formula, case, theory, vacuum work function [eV]
Th2Cu, "(101) film, about 9 Å thick, with Ag for the outermost Cu", DFT (LDA), 3.7